LiNO3 (R-3c, no. 167) by r²SCAN -> single-axis rms displacement u_rms (Li, 298 K) 0.133 Å, single-axis rms displacement u_rms (N, 298 K) 0.092 Å, single-axis rms displacement u_rms (O, 298 K) 0.110 Å
Cl2Re3Se4Tl (P-1, no. 2) by r²SCAN+rVV10 -> single-axis rms displacement u_rms (Tl, 298 K) 0.196 Å, single-axis rms displacement u_rms (Re, 298 K) 0.083 Å, single-axis rms displacement u_rms (Se, 298 K) 0.100 Å, single-axis rms displacement u_rms (Cl, 298 K) 0.129 Å
Nb2O6Ra (P21/c, no. 14) by r²SCAN -> single-axis rms displacement u_rms (Ra, 298 K) 0.108 Å, single-axis rms displacement u_rms (Nb, 298 K) 0.063 Å, single-axis rms displacement u_rms (O, 298 K) 0.093 Å
GaMgRhTi (F-43m, no. 216) by r²SCAN -> single-axis rms displacement u_rms (Mg, 298 K) 0.090 Å, single-axis rms displacement u_rms (Ti, 298 K) 0.073 Å, single-axis rms displacement u_rms (Rh, 298 K) 0.073 Å, single-axis rms displacement u_rms (Ga, 298 K) 0.080 Å
B2Se6Sr3 (C2/c, no. 15) by r²SCAN+rVV10 -> single-axis rms displacement u_rms (Sr, 298 K) 0.113 Å, single-axis rms displacement u_rms (B, 298 K) 0.108 Å, single-axis rms displacement u_rms (Se, 298 K) 0.112 Å
Ba4SrO5 (I4/m) by r²SCAN -> single-axis rms displacement u_rms (Ba, 298 K) 0.096 Å, single-axis rms displacement u_rms (Sr, 298 K) 0.096 Å, single-axis rms displacement u_rms (O, 298 K) 0.114 Å
alpha-SeTi2 by r²SCAN -> single-axis rms displacement u_rms (Ti, 298 K) 0.070 Å, single-axis rms displacement u_rms (Se, 298 K) 0.065 Å
AgBaScTe3 (Cmcm, no. 63) by r²SCAN+rVV10 -> single-axis rms displacement u_rms (Ag, 298 K) 0.138 Å, single-axis rms displacement u_rms (Ba, 298 K) 0.119 Å, single-axis rms displacement u_rms (Sc, 298 K) 0.113 Å, single-axis rms displacement u_rms (Te, 298 K) 0.107 Å
BaFTe (C2/m, no. 12) by r²SCAN+rVV10 -> single-axis rms displacement u_rms (Ba, 298 K) 0.109 Å, single-axis rms displacement u_rms (Te, 298 K) 0.120 Å, single-axis rms displacement u_rms (F, 298 K) 0.124 Å
AgBiCa (P63mc, no. 186) by r²SCAN+rVV10 -> single-axis rms displacement u_rms (Ca, 298 K) 0.113 Å, single-axis rms displacement u_rms (Ag, 298 K) 0.129 Å, single-axis rms displacement u_rms (Bi, 298 K) 0.097 Å
CrO5P (Pnma, no. 62) by r²SCAN+U -> single-axis rms displacement u_rms (Cr, 298 K) 0.083 Å, single-axis rms displacement u_rms (P, 298 K) 0.079 Å, single-axis rms displacement u_rms (O, 298 K) 0.111 Å
AgAlS2 (Pna21) by r²SCAN -> single-axis rms displacement u_rms (Ag, 298 K) 0.164 Å, single-axis rms displacement u_rms (Al, 298 K) 0.101 Å, single-axis rms displacement u_rms (S, 298 K) 0.111 Å
Mg14NiO16V (P4/mmm, no. 123) by r²SCAN+U -> single-axis rms displacement u_rms (Mg, 298 K) 0.063 Å, single-axis rms displacement u_rms (Ni, 298 K) 0.058 Å, single-axis rms displacement u_rms (V, 298 K) 0.053 Å, single-axis rms displacement u_rms (O, 298 K) 0.063 Å
As4Ba3In2 (C2/c, no. 15) by r²SCAN+rVV10 -> single-axis rms displacement u_rms (Ba, 298 K) 0.122 Å, single-axis rms displacement u_rms (In, 298 K) 0.104 Å, single-axis rms displacement u_rms (As, 298 K) 0.107 Å
As2O7SrZn (P21/c, no. 14) by r²SCAN -> single-axis rms displacement u_rms (Sr, 298 K) 0.095 Å, single-axis rms displacement u_rms (Zn, 298 K) 0.090 Å, single-axis rms displacement u_rms (As, 298 K) 0.077 Å, single-axis rms displacement u_rms (O, 298 K) 0.102 Å
CaF5Fe (P21/c, no. 14) by r²SCAN+U -> single-axis rms displacement u_rms (Ca, 298 K) 0.091 Å, single-axis rms displacement u_rms (Fe, 298 K) 0.082 Å, single-axis rms displacement u_rms (F, 298 K) 0.135 Å